DFT results

antiperovskite Ca3TlN, substitutional Pb impurity at the Ca site (Pb_{Ca}), 1-in-24 replacement / optB88-vdW (remark: doubtful: it includes the strain energy of another functional's geometry) / substitution energy: 1.35 eV
YCo2AlC [#63], substitutional Rh impurity at the Co site (Rh_{Co}), 1-in-12 replacement / HSEsol / density of states within about 0.4 eV of the Fermi level: 0.367 states/eV per atom
ZnInNO [Pmc21], neutral In vacancy, 32-atom cell / DFT-PBEsol (remark: doubtful: the moment doesn't fit the electron count, so bands are partly filled on this k-mesh) / net spin moment of the cell: 2.698 μB / largest spin moment on one atom: 0.661 μB
TiWSi4 [C2/m], (100) surface, 13.6 Å film / optPBE-vdW / work function: 4.67 eV
MgIr4 [#87] / DFT (LDA) / density of states within about 0.2 eV of the Fermi level: 0.682 states/eV per atom
Mg3S2Se(100) surface [#71], 3.7 Å thick film / hybrid DFT (HSE06) / mean distance to the nearest neighbour: 2.386 Å / distance between the film's outermost nuclei: 2.820 Å / shortest distance between two atoms: 2.355 Å
TaIr2 [I41/amd], (101) surface, 7.7 Å film / vdW-DF-cx / density of states within about 0.2 eV of the Fermi level: 0.739 states/eV per atom
CsIO3 (cesium iodate) [#31], substitutional S impurity at the O site (S_{O}) (5-fold site), 1-in-18 replacement / optB88-vdW (remark: doubtful: it includes the strain energy of another functional's geometry) / substitution energy: 1.98 eV
Y5Zr3N8 [#166], substitutional Ta impurity at the Zr site (Ta_{Zr}), 1-in-6 replacement / DFT (r2SCAN) / density of states within about 0.4 eV of the Fermi level: 0.223 states/eV per atom
AgInTe2 (silver indium telluride) [#122], substitutional Cd impurity at the Ag site (Cd_{Ag}), 1-in-8 replacement / SevenNet-0 (machine-learned potential) / substitution energy: -0.52 eV
Be2Hf [#191], substitutional As impurity at the Be site (As_{Be}), 1-in-24 replacement / MS-B86bl / substitution energy: -2.24 eV
Ca3ScCu3Au [#139] / DFT (r2SCAN) / volume: 21.2 Å³ per atom